First-principles data

PBEsol + Kubo-Greenwood gives atomic site-swapping disorder in Ta2Si (ditantalum silicide) [I4/mcm] (long-range order parameter S = 0.74, with 1 fully ordered and 0 fully disordered, static lattice, directionally averaged) (remark: not checked against measurements; spin-orbit coupling, which is left out, would probably raise it) a residual resistivity of 151 μΩ cm.

r2SCAN + Kubo-Greenwood on PBEsol geometries predicts that randomly placed interstitial O atoms in Ni2Si [Pnma] (3.1 per 100 lattice sites, atoms at rest, averaged over directions) (remark: not checked against measurements) has a residual resistivity of 74.3 μΩ cm and a residual resistivity per defect concentration of 24 μΩ cm per % of sites.

r2SCAN + Kubo-Greenwood on PBEsol geometries predicts that randomly located titanium vacancy defects (V_Ti) in TiC (titanium(IV) carbide) [Fm-3m] (6% of Ti sites, equivalent to 2.9 per 100 total lattice sites, no thermal vibrations, isotropic average) (remark: not checked against measurements) has a residual resistivity of 90.5 μΩ cm and a residual resistivity per defect concentration of 31 μΩ cm per % of sites.

PBEsol + Kubo-Greenwood gives structurally amorphous Cu80Si20 (quenched from the liquid, stationary atoms) (remark: the same calculation in r2SCAN missed its lab check on glasses; over 15% unsure, as the sampled cells differ; a learned potential made the glass) a residual resistivity of 89.2 μΩ cm.

r2SCAN + Kubo-Greenwood on PBEsol geometries predicts that randomly distributed N interstitials in Co (cobalt metal) [P63/mmc] (3.1 per 100 host sites, ferromagnetic initial configuration, static lattice, directionally averaged, two-current model) (remark: not checked against measurements; spin mixing could raise it; this functional tends to overestimate metals' moments) has a residual resistivity of 30.4 μΩ cm and a residual resistivity per defect concentration of 9.7 μΩ cm per % of sites.

r2SCAN + Kubo-Greenwood on PBEsol geometries predicts that randomly located osmium vacancy defects (V_Os) in Al3Os2 [I4/mmm] (15% of Os sites, equivalent to 6.0 per 100 total lattice sites, no thermal vibrations, isotropic average) (remark: not checked against measurements; spin-orbit coupling, which is left out, would probably raise it) has a residual resistivity of 158 μΩ cm and a residual resistivity per defect concentration of 26 μΩ cm per % of sites.

LDA + Kubo-Greenwood on PBEsol geometries predicts that a random distribution of Si on the Hf sublattice of HfN (hafnium(III) nitride) [Fm-3m] (12% of Hf sites, equivalent to 5.8 per 100 total lattice sites, no thermal vibrations, isotropic average) (remark: not checked against measurements) has a residual resistivity of 56.6 μΩ cm and a residual resistivity per defect concentration of 9.8 μΩ cm per % of sites.

PBEsol + Kubo-Greenwood gives a random distribution of H on the N sublattice of Mo2N (dimolybdenum nitride) [I41/amd] (36% of N sites, equivalent to 12.0 per 100 total lattice sites, no thermal vibrations, isotropic average) (remark: not checked against measurements; the perfect host distorts too; even the perfect host changes shape in PBEsol, so it may not keep this structure) a residual resistivity of 70.7 μΩ cm and a residual resistivity per defect concentration of 5.9 μΩ cm per % of sites.

r2SCAN + Kubo-Greenwood on PBEsol geometries gives randomly distributed B interstitials in Ru (elemental ruthenium) [P63/mmc] (12.0 defects per 100 lattice sites, static lattice, directionally averaged) (remark: not checked against measurements) a residual resistivity of 39.4 μΩ cm and a residual resistivity per defect concentration of 3.3 μΩ cm per % of sites.

PBEsol + Kubo-Greenwood predicts that structurally amorphous ScAl (quenched from the liquid, stationary atoms) (remark: the same calculation in r2SCAN missed its lab check on glasses; not fully relaxed; a learned potential made the glass) has a residual resistivity of 177 μΩ cm.

LDA + Kubo-Greenwood on PBEsol geometries predicts that structurally amorphous Ru80P20 (quenched from the liquid, stationary atoms) (remark: the same calculation in r2SCAN missed its lab check on glasses; a learned potential made the glass) has a residual resistivity of 124 μΩ cm.

PBEsol + Kubo-Greenwood gives randomly located aluminum vacancy defects (V_Al) in AlIr [Pm-3m] (12% of Al sites, equivalent to 6.1 per 100 total lattice sites, no thermal vibrations, isotropic average) (remark: not checked against measurements; over 15% unsure, as the sampled cells differ; spin-orbit coupling, which is left out, would probably raise it) a residual resistivity of 19.5 μΩ cm and a residual resistivity per defect concentration of 3.2 μΩ cm per % of sites.

r2SCAN + Kubo-Greenwood on PBEsol geometries gives a random distribution of Ti on the Al sublattice of Al3Ti (titanium trialuminide) [I4/mmm] (tetragonal D022, Al-site defect fraction 4%, equivalent to 3.1 in every 100 lattice sites, static atoms, orientationally averaged) (remark: not checked against measurements) a residual resistivity of 70.1 μΩ cm and a residual resistivity per defect concentration of 22 μΩ cm per % of sites.

r2SCAN + Kubo-Greenwood on PBEsol geometries predicts that randomly located aluminum vacancy defects (V_Al) in AlCu [C2/m] (24% of Al sites, equivalent to 12.0 per 100 total lattice sites, no thermal vibrations, isotropic average) (remark: not checked against measurements; the lattice partly rebuilt itself on relaxing; a cell changed shape, which a film might not allow; not fully relaxed) has a residual resistivity of 51.3 μΩ cm and a residual resistivity per defect concentration of 4.3 μΩ cm per % of sites.

PBEsol + Kubo-Greenwood predicts that atomic site-swapping disorder in Al5Mo [R-3c] (long-range order parameter S = 0.74, with 1 fully ordered and 0 fully disordered, static lattice, directionally averaged) (remark: not checked against measurements) has a residual resistivity of 220 μΩ cm.

r2SCAN + Kubo-Greenwood on PBEsol geometries predicts that atomic site-swapping disorder in Al3V (vanadium trialuminide) [I4/mmm] (D0_22 structure, long-range order parameter S = 0.00 (1 = ordered, 0 = random), static lattice, orientationally averaged) (remark: not checked against measurements; run without spin, though such a defect may be magnetic; a cell changed shape, which a film might not allow) has a residual resistivity of 141 μΩ cm.

LDA + Kubo-Greenwood on PBEsol geometries gives structurally amorphous Ta36Al54N10 (quenched from the liquid, stationary atoms) (remark: the same calculation in r2SCAN missed its lab check on glasses; a learned potential made the glass) a residual resistivity of 191 μΩ cm.

r2SCAN + Kubo-Greenwood on PBEsol geometries gives randomly located aluminum vacancy defects (V_Al) in RhAl (rhodium aluminide) [Pm-3m] (12% of Al sites, equivalent to 6.1 per 100 total lattice sites, no thermal vibrations, isotropic average) (remark: not checked against measurements; over 15% unsure, as the sampled cells differ) a residual resistivity of 22.2 μΩ cm and a residual resistivity per defect concentration of 3.6 μΩ cm per % of sites.

r2SCAN + Kubo-Greenwood on PBEsol geometries gives amorphous Mo48Si12C40 (melt-quenched, atoms at rest) (remark: this method missed its lab check on glasses; some light atoms bonded to each other; a learned potential made the glass) a residual resistivity of 189 μΩ cm.

r2SCAN + Kubo-Greenwood on PBEsol geometries gives randomly located aluminum vacancy defects (V_Al) in AlMo3 [Pm-3n] (48% of Al sites, equivalent to 12.0 per 100 total lattice sites, no thermal vibrations, isotropic average) (remark: not checked against measurements) a residual resistivity of 92.8 μΩ cm and a residual resistivity per defect concentration of 7.7 μΩ cm per % of sites.

r2SCAN + Kubo-Greenwood on PBEsol geometries gives randomly placed interstitial H atoms in Al3Sc [Pm-3m] (5.8 per 100 lattice sites, begun on the site that a learned potential chose, atoms at rest, averaged over directions) (remark: not checked against measurements; the interstitials may not be on their most stable site; another site could change it twofold or more) a residual resistivity of 22.4 μΩ cm and a residual resistivity per defect concentration of 3.9 μΩ cm per % of sites.

LDA + Kubo-Greenwood on PBEsol geometries predicts that a random distribution of W on the Ta sublattice of Ta2N (tantalum heminitride) [P-3m1] (5% of Ta sites, equivalent to 3.0 per 100 total lattice sites, no thermal vibrations, isotropic average) (remark: not checked against measurements; the extrapolation to zero broadening is over 20% unsure) has a residual resistivity of 8.0 μΩ cm and a residual resistivity per defect concentration of 2.6 μΩ cm per % of sites.

LDA + Kubo-Greenwood on PBEsol geometries predicts that a random distribution of Zr on the Al sublattice of AlZr [Cmcm] (12% of Al sites, equivalent to 6.2 per 100 total lattice sites, no thermal vibrations, isotropic average) (remark: not checked against measurements) has a residual resistivity of 131 μΩ cm and a residual resistivity per defect concentration of 21 μΩ cm per % of sites.

LDA + Kubo-Greenwood on PBEsol geometries predicts that antisite disorder in IrSi [Pnma] (long-range order parameter 0.50, where 1 is ordered and 0 random, atoms at rest, averaged over directions) (remark: not checked against measurements; the true value may be far higher, owing to localization; part may come from the host's own distortion; the lattice partly rebuilt itself on relaxing; a cell changed shape, which a film might not allow; not fully relaxed) has a residual resistivity of 300 μΩ cm.

PBEsol + Kubo-Greenwood gives randomly placed Cl atoms on N sites in ZrN [Fm-3m] (12.0 per 100 lattice sites, or 24% of the N sites, atoms at rest, averaged over directions) (remark: not checked against measurements) a residual resistivity of 77.0 μΩ cm and a residual resistivity per defect concentration of 6.4 μΩ cm per % of sites.

r2SCAN + Kubo-Greenwood on PBEsol geometries predicts that randomly placed Si atoms on Ir sites in Ir [Fm-3m] (12.0 per 100 lattice sites, atoms at rest, averaged over directions) (remark: not checked against measurements) has a residual resistivity of 59.0 μΩ cm and a residual resistivity per defect concentration of 4.9 μΩ cm per % of sites.

PBEsol + Kubo-Greenwood gives a random distribution of Si on the Cu sublattice of Cu (copper) [Fm-3m] (5.8 defects per 100 lattice sites, static lattice, directionally averaged) (remark: not checked against measurements) a residual resistivity of 14.6 μΩ cm and a residual resistivity per defect concentration of 2.5 μΩ cm per % of sites.

LDA + Kubo-Greenwood on PBEsol geometries gives a random distribution of Al on the Zr sublattice of Al3Zr (zirconium trialuminide) [I4/mmm] (tetragonal D0_23, overall defect site fraction 12.0/100, or 48% on the zirconium sublattice, frozen lattice, mean over directions) (remark: not checked against measurements) a residual resistivity of 76.4 μΩ cm and a residual resistivity per defect concentration of 6.4 μΩ cm per % of sites.

r2SCAN + Kubo-Greenwood on PBEsol geometries gives structurally amorphous Ni3Si (quenched from the liquid, stationary atoms) (remark: this method missed its lab check on glasses; one sample is partly crystalline; a learned potential made the glass) a residual resistivity of 90.2 μΩ cm.

LDA + Kubo-Greenwood on PBEsol geometries gives randomly placed interstitial O atoms in RhSi [Pnma] (3.0 per 100 lattice sites, atoms at rest, averaged over directions) (remark: not checked against measurements; may be somewhat high, as the method gives the perfect crystal a resistivity too; the host has few or slow carriers, so it may be off severalfold; many defects may have changed form on relaxing) a residual resistivity of 168 μΩ cm and a residual resistivity per defect concentration of 56 μΩ cm per % of sites.

LDA + Kubo-Greenwood on PBEsol geometries predicts that randomly located tungsten vacancy defects (V_W) in WC (tungsten monocarbide) [P-6m2] (6% of W sites, equivalent to 2.9 per 100 total lattice sites, no thermal vibrations, isotropic average) (remark: not checked against measurements) has a residual resistivity of 202 μΩ cm and a residual resistivity per defect concentration of 69 μΩ cm per % of sites.

PBEsol + Kubo-Greenwood predicts that a random distribution of Ti on the Si sublattice of TiSi (titanium monosilicide) [Pnma] (6% of Si sites, equivalent to 3.1 per 100 total lattice sites, no thermal vibrations, isotropic average) (remark: not checked against measurements; may be somewhat high, as the method gives the perfect crystal a resistivity too; the host has few or slow carriers, so it may be off severalfold; run without spin, though such a defect may be magnetic) has a residual resistivity of 157 μΩ cm and a residual resistivity per defect concentration of 50 μΩ cm per % of sites.